Computed values

According to PBEsol, Ba₂SnWS₆ (#31) (remark: doubtful: the gap is so narrow that the bands may be inverted) has a harmonic mean of the directional hole effective masses of 0.915 m0. According to r²SCAN, BeMn₂Se₂Te (#156) (remark: not the ground state) has a harmonic mean of the directional hole effective masses of 0.329 m0, an isotropic shear modulus μ (Hill approximation) of 17.78 GPa, a Young's modulus (Voigt–Reuss–Hill average) of 48.18 GPa, an elastic constant C11 of 82.97 GPa, an elastic constant C12 of 39.16 GPa and an elastic constant C13 of 38.13 GPa. At the PBEsol level, CsNa₂VO₄ (#121) (remark: doubtful) shows a harmonic mean of the directional hole effective masses of 2.086 m0. According to PBEsol+D3(BJ), Xe (#194) (P = 2 GPa) has a harmonic mean of the directional hole effective masses of 0.884 m0. According to r2SCAN+D3(BJ), C₂I₄O₂Pt₂ (#15) (P = 2 GPa) (remark: doubtful) has a harmonic mean of the directional hole effective masses of 1.662 m0. According to r²SCAN, Ge2TiSnO6 (Fm-3m) (remark: doubtful) has a harmonic mean of the directional hole effective masses of 1.385 m0. According to r2SCAN+D3(BJ)-ATM, K2CdTiO4 (I-4) (remark: doubtful) has a harmonic mean of the directional hole effective masses of 6.311 m0. At the r2SCAN+D3(BJ) level, LiH4PCO3 (P21/c) (+2.4% uniaxial strain along [010], other dimensions held) (remark: doubtful) shows a harmonic mean of the directional hole effective masses of 3.979 m0. According to r²SCAN, 2H-LiTaS₂ (uniaxial [1-100] strain of -1%) has a harmonic mean of the directional hole effective masses of 0.567 m0, an elastic strain energy of 1.060 meV per atom and a tension-positive uniaxial stress of -2.086 GPa. At the r²SCAN level, tetragonal LaVO₄ (remark: doubtful) shows a harmonic mean of the directional hole effective masses of 1.566 m0. According to r²SCAN, HfZr₂Pt₄Bi₄ (#40) (remark: doubtful) has a harmonic mean of the directional hole effective masses of 0.371 m0. At the LDA level, a 2D sheet of SnS₂ (biaxial strain ε_∥ = +1.2%) shows a harmonic mean of the directional hole effective masses of 0.444 m0, an elastic strain energy of 2.752 meV per atom and an avg. in-plane σ_2D (tension > 0) of 1.103 N/m. According to TASK, Au₂HgSiSTe₃ (#8) has a harmonic mean of the directional hole effective masses of 0.193 m0. According to mTASK, C6H14N8NiO2 (P21/c) (remark: doubtful) has a harmonic mean of the directional hole effective masses of 8.691 m0. According to PBEsol, In₃Al₃P₄As₂ (#156) has a harmonic mean of the directional hole effective masses of 0.237 m0. At the r2SCAN+D3(BJ) level, CS₂ (#136) (P = 6 GPa) (remark: doubtful) shows a harmonic mean of the directional hole effective masses of 0.585 m0.